First-principles data

[r²SCAN+D3(BJ)] Hf3S4Te4Zr (Pm): average volume per atom = 27 A^3/atom